DFT results

Task: estimate the r2SCAN+U result for alpha-Ni2SiO4.
Answer: rigidity modulus 81 GPa and Young's modulus E 208 GPa
Measurements on it find a shear modulus of 80.7 GPa (olivine, single crystal, 298 K, Hill average of single-crystal constants, Brillouin scattering).

Q: What does HSEsol give for Cu16CdZn7Si7PoTe32 (space group Cm)?
A: The volume is 26.6 Å³ per atom.

Q: What does r2SCAN+U give for NaTi2Cl6 (space group C2/m)?
A: The volume is 24.0 Å³ per atom.

Q: What does r2SCANh give for Mg3Ga2Te4O18 (space group #150)?
A: The formation energy is -1.70 eV per atom.

Task: estimate the r2SCAN+U result for RhVO4 (space group #12).
Answer: magnetic moment 0.00 Bohr magnetons per atom

Q: What does r²SCAN give for HfW2B4 (space group #71)?
A: The density ρ is 13.85 g/cm3, the formation energy ΔE_cp relative to the most competing phases is 48 meV atom⁻¹, the cohesive energy per atom is 7.35 eV per atom and the DOS at the Fermi level is 0.29 per eV per atom.

Q: What does r²SCAN give for Ta4Rh3 (space group #191)?
A: The density ρ is 15.16 g/cm3, the formation energy ΔE_cp relative to the most competing phases is 66 meV atom⁻¹, the cohesive energy per atom is 7.29 eV per atom and the DOS at the Fermi level is 0.67 per eV per atom.

Task: estimate the DD-RSH-CAM with spin-orbit coupling result for ordered TlInSe0.5S1.5 (space group #15).
Answer: calculated energy by which the lowest direct gap exceeds the band gap with the DD-RSH-CAM functional 0.00 eV